DFT results

* AgW₃ in Pm3̄m, no. 221, (111)-oriented surface, thickness t = 4.6 Å: BLYP density of states within about 0.2 eV of the Fermi level 1.403 states/eV per atom
* CoMnScTa in P4mm, no. 99, (110)-oriented surface, thickness t = 8.6 Å: DFT-PBEsol (remark: doubtful) density of states within about 0.2 eV of the Fermi level 1.179 states/eV per atom
* C₂TaTi in R3̄m, no. 166: DFT-PBEsol density of states within about 0.2 eV of the Fermi level 0.297 states/eV per atom, mean Fermi velocity 6.732 10⁵ m/s
* rock-salt titanium(III) nitride, (001)-oriented surface, thickness t = 10.6 Å: rev-vdW-DF2 density of states within about 0.2 eV of the Fermi level 0.427 states/eV per atom
* Pd in Fm-3m: DFT-PBE density of states within about 0.2 eV of the Fermi level 2.243 states/eV per atom, mean Fermi velocity 2.767 10⁵ m/s
* CoMn in P6̄m2, no. 187, (112̄0)-oriented surface, thickness t = 4.9 Å: DFT-PBEsol (remark: doubtful) density of states within about 0.2 eV of the Fermi level 1.986 states/eV per atom
* Al₃Lu in P6₃/mmc, no. 194, (0001)-oriented surface, thickness t = 9.2 Å: DFT (LDA) density of states within about 0.2 eV of the Fermi level 0.689 states/eV per atom
* CoCu in P-6m2, (11-20) surface, 7.4 Å film: DFT-PBEsol density of states within about 0.2 eV of the Fermi level 1.111 states/eV per atom, spin polarisation near the Fermi level -74.25 %, largest spin moment on one atom 1.789 μB